We ran LAK on r2SCAN geometries on an O atom (bonded to 1 In, 2 Ga and 1 Zn; to 1 In and 2 Ga without the defect; 3.40 Å from the defect) at an O vacancy holding one H (charge +1; as H on metal; the missing O was bonded to 1 Ga and 2 Zn; nearest metals Zn at 2.1 Å, Ga at 2.2 Å, Zn at 2.5 Å, Zn at 3.3 Å and Ga at 3.8 Å) in underdense amorphous InGaZnO4 of density 5.53 g/cm³ (remark: such values missed their lab check; a learned potential made the glass; includes a lasting rearrangement of the glass) and found that its oxygen-17 quadrupolar coupling C_Q is -2.37 MHz.
We ran transition-state theory on HSE06-D3(BJ)//r2SCAN+rVV10 on 3-hexyne adsorbed on methylated amorphous SiO2 (a model of SiOCH), with 2.8 Si-CH3 and 1.4 OH per nm² (1.45 nm² cell, gas at 10 Pa) (remark: not checked against measurements; one patch of a glass that a learned potential made; the slab may have a lower form) and found that its base-10 logarithm of the equilibrium fractional coverage of the intact adsorbate at 250 °C, without reactions is -5.1.
We ran r2SCAN+rVV10 on a C dangling bond (backed by three C) near the interface of SiO2 on diamond(111) (0.7 Å into the diamond from interface 1, total charge 0, reaction: C• + H2 → C-H + H) (remark: one path at one site in one model; not checked against measurements) and found that its forward activation energy is 0.58 eV, its barrier height for the reverse reaction is 0.46 eV and its reaction energy ΔEr (EFS − EIS) is 0.11 eV.
We ran transition-state theory on rev-vdW-DF2//r2SCAN+rVV10 on the reaction [C4H9S]* + HfCp2Me2 → Me* + [C4H9S]Hf(C5H5)2Me (HfCp2Me2 = bis(cyclopentadienyl)dimethylhafnium) at a full inhibitor layer of butanethiol (bound by BuSH + OH* → C4H9S* + H2O; 3.3 per nm²), less one molecule per cell, on a-HfO2 (6.7 OH/nm²) (supercell area 1.19 nm², p_gas = 10 Pa) (remark: not checked against measurements; an unconfirmed saddle; one patch of a glass that a learned potential made; with estimated vibrations) and found that its log10(r_net / s⁻¹) per site at 150 °C, competing reactions neglected is -11.4, its log10(r_net / s⁻¹) per site at 250 °C, competing reactions neglected is -8.6 and its log10(r_net / s⁻¹) per site at 350 °C, competing reactions neglected is -7.4.
We ran harmonic transition-state theory on rev-vdW-DF2 on the surface reaction CCHCHCHCHCC* + O* ⟶ CCHCHCCHCC* + OH* on the Mo(110) slab (remark: this method missed its lab check on barriers) and found that its lg(kf/s⁻¹) at 200 °C, site-normalised, unit coverages is -2.2, its lg(kf/s⁻¹) at 300 °C, site-normalised, unit coverages is 0.5, its lg(kf/s⁻¹) at 400 °C, site-normalised, unit coverages is 2.4 and its lg(k_rev/s⁻¹) at 300 °C, site-normalised, unit coverages is 7.5.
We ran a collision-limit estimate on ωB97M(2)//PBE0-D3(BJ) with Lindemann falloff on the gas-phase reaction Al(CH3)ClI → AlClI + CH3 (remark: not checked against measurements) and found that its log10 of the upper limit to the rate constant in s⁻¹ at 300 °C in 100 Pa of N2 is -14.2.
We ran scalar-relativistic r2SCAN on the isolated neutral Ga–Lu diatomic system (spin-polarized (unrestricted), lowest state found) and found that its expectation value of S² at a separation of 0.35 Å is 2.30, its expectation value of S² at a separation of 0.4 Å is 2.04, its expectation value of S² at a separation of 0.45 Å is 2.01, its expectation value of S² at a separation of 0.5 Å is 2.01, its expectation value of S² at a separation of 0.6 Å is 6.01 and its expectation value of S² at a separation of 0.7 Å is 6.02.
We ran r2SCAN ΔSCF on r2SCAN+rVV10 geometries on a Hf atom (bonded to 4 N, and to 2 Ir of the surface) of intact adsorbed Hf(NMe2)4 on clean Ir(111) surface (surface coverage 0.98 nm⁻²) (remark: its lab check passed, but had no case like this; its calibration, in a metal, may not carry over; less sure for a transition metal in a compound) and found that its Hf 4f7/2 XPS peak position on a Fermi-referenced binding-energy scale calibrated with one measured line is 15.09 eV.
When one N2 molecule in Si40O40N18C10H14 model of amorphous SiOCN with 11 at.% hydrogen (at one cell's bottleneck, in a ring of 10 Si, 2 C, 2 N and 6 O atoms, centred 2.19 Å from the nearest atom of the undisturbed glass, closest contact N to H 2.31 Å) is calculated with r2SCAN+rVV10 (remark: not checked against measurements; the glass is a bond-switching model; for the intact gas, which may also react with the glass), the bottleneck energy of the easiest permeation path through the glass, relative to the permeant in vacuum is 0.80 eV, the activation energy for diffusion, from the most stable site to the top of the easiest path through the glass is 1.10 eV and the zero-point contribution to the permeation barrier is 0.06 eV.
We ran r2SCAN+rVV10 on a shorted metal-ferroelectric-metal structure of Pca2_1 Hf0.5Zr0.5O2(001) with Ti-terminated TiN(111) as top and bottom electrodes (8 cation monolayers, chemically ordered, rocksalt TiN epitaxially strained to the ferroelectric, atomically sharp interfaces, monodomain, P referenced to the Fm-3m fluorite phase) (remark: the same calculation in HSE06 missed its lab check; the film became distorted at an interface) and found that its n-type Schottky barrier with polarisation pointing away from the interface is 0.85 eV, its n-type SBH (polarization into the interface) is 0.51 eV, its p-type SBH (polarization away from the interface) is 3.73 eV and its EF − EV at the interface that the polarisation points towards is 4.06 eV.
We ran RPA@PBEsol//r2SCAN+rVV10 on AlMe3 adsorbed on hydroxylated hexagonal La2O3(0001), with 10.0 OH per nm² (adsorbed without dissociation, 0.83/nm²) (remark: not checked against measurements; one of several forms of this termination; counts from the monomer, though the vapour can be largely dimers; the surface is metastable, as it has a lower form; a bond of the surface opens) and found that its adsorption energy, negative when adsorption is favourable is -1.99 eV.
We ran ωB97X-D3(BJ) on gaseous Rh(EtCp)(C2H4)2⁺ (doublet, cation of: (ethylcyclopentadienyl)bis(ethylene)rhodium) and found that its zero-point vibrational energy is 6.852 eV.
We ran ωB97M-V//ωB97X-D3(BJ) on the gas-phase dissociation NtBu⁺ (rearranged) → tBu + N⁺ (parent molecule: tert-butylnitrene) (remark: not checked against measurements) and found that its energy change on dissociation at 0 K is 11.63 eV.
When gaseous PN (name: phosphorus mononitride) is calculated with B2GP-PLYP-D3(BJ)//ωB97X-D3(BJ) (remark: not checked against measurements; spin-contaminated), the adiabatic ionisation potential (AIP) is 12.05 eV.
When interstitial H in a stack of orthorhombic Hf0.5Zr0.5O2 between W(001) electrodes with 6.0 more O per nm² (in the electrode, 3.1 Å from interface 2, 7.5×10¹³ cm⁻²) is calculated with LAK (remark: one site in one model; only its sign was checked against measurements), the ΔSBH for electrons (positive = increase in effective work function) is -0.01 eV.
We ran r2SCAN+rVV10 on AlN (wurtzite), B content 16.7% of cation sites ((0001) layer under equibiaxial strain of -3%, one Al40B8N48 special quasi-random cell, domain-wall-free polarity inversion through the h-BN-like layered structure) (remark: not checked against measurements) and found that its polarisation switching barrier is 479.0 meV per formula unit and its reaction energy of polarization switching, E_final − E_initial, without dopant rearrangement is 2.0 meV per formula unit.
When a Hf atom (in C9H24HfN3; bonded to 3 N, and to Si of the surface) of the adsorbed product of the step Si-H* + Hf(NEtMe)4 → Si-Hf(NEtMe)3* + HNEtMe on H-terminated Si0.5Ge0.5(100)-(2×1) (one H per dimer atom) (surface coverage 0.82 nm⁻²) is calculated with r2SCAN ΔSCF on r2SCAN+rVV10 geometries (remark: its lab check passed, but had no case like this; one random arrangement of the alloy; its calibration, in a metal, may not carry over; the product may have lower forms; less sure for a transition metal in a compound), the BE(Hf 4f7/2) relative to E_vac of the surface prior to adsorption (single-line experimental calibration) is 20.01 eV.
When an O atom (bonded to 3 Ga; 3.59 Å from the defect) at an O vacancy holding two H (charge 0; as two H on metals; the missing O was bonded to 3 Ga; nearest metals Ga at 1.8 Å, Ga at 1.8 Å, Ga at 2.5 Å, Ga at 3.1 Å and Ga at 3.5 Å) in Ga2O3 in the amorphous state is calculated with HSE06 on r2SCAN geometries (remark: such values missed their lab check; a learned potential made the glass), the oxygen-17 quadrupolar coupling C_Q is 5.25 MHz.
When the reaction H(g) + H* → H2(g) (abstraction by a radical) at a surface C atom at a step's edge on H-covered 4H-SiC(0001) with bilayer steps (2.62 nm² cell) is calculated with rev-vdW-DF2//r2SCAN+rVV10 (remark: r2SCAN+rVV10 missed its lab check on barriers), the activation energy from the adsorbed state is 0.11 eV, the ETS − E(separated reactants) is 0.01 eV, the activation energy of the reverse reaction starting from the adsorbed products is 0.40 eV and the Ea,overall incl. desorption (largest energy increase from any state to a later one) is 0.11 eV.
When the gas-phase dissociation Sn(NMe2)3⁺ → Sn(NMe2)2 + NMe2⁺ is calculated with ωB97M-V//ωB97X-D3(BJ) (remark: not checked against measurements; a ground state's spin is unsure; the ion is taken intact, though it has a lower isomer), the energy change on dissociation at 0 K is 3.33 eV.
When CaSi (calcium silicide) (Cmcm, orthorhombic) (Ca excess of 0.2 at.%) is calculated with r2SCAN + dilute-defect thermodynamics (remark: this method missed its lab check on diffusion in compounds; uses lower magnetic states in which it wasn't relaxed), the effective activation energy of Ca vacancy diffusion along the c axis at 300 °C (formation + migration) is 3.99 eV, the effective activation energy of Si vacancy diffusion along the c axis at 300 °C (formation + migration) is 0.74 eV, the Q_eff ∥ c (300 °C, Ca antisite-vacancy pair, formation + migration) is 1.44 eV, the effective activation energy for divacancy-mediated diffusion along the c axis at 300 °C (formation + migration) is 3.49 eV and the c-axis effective activation energy for diffusion mediated by Ca interstitials at 300 °C, E_f + Em is 3.78 eV.
When Sb at the Al position in zinc blende AlP (electrically neutral) is calculated with r²SCAN, the interatomic separation r(Sb-P) for the 4 P atoms closest to Sb is 2.66 angstrom and the stretching force constant between antimony and each of its 4 nearest phosphorus atoms is 4.5 eV/Å².
When the isolated neutral S–Cr diatomic system (head-on approach along the lowest potential curve found, at the stated c.m. energy) is calculated with scalar-relativistic PBE0 (remark: not checked against measurements), the turning-point distance for a collision energy of 1000 eV is 0.463 angstrom and the turning-point distance for a collision energy of 3000 eV is 0.3049 angstrom.
When the reaction MoCl5 → MoCl4* + Cl* at a full inhibitor layer of isopropanol (bound by iPrOH + OH* → C3H7O* + H2O; 3.6 per nm²), less one molecule per cell, on amorphous Al2O3 with 7.2 OH per nm² (1.11 nm² cell) is calculated with HSE06-D3(BJ)//r2SCAN+rVV10 (remark: not checked against measurements; from a constrained structure, not a true saddle; one patch of a glass that a learned potential made; other bonds change too; the slab has a lower form), the energy of the transition state with respect to the separated reactants is -1.51 eV and the shift of the transition-state energy by the inhibitor, inhibited less uninhibited surface, each at its best site is 0.46 eV.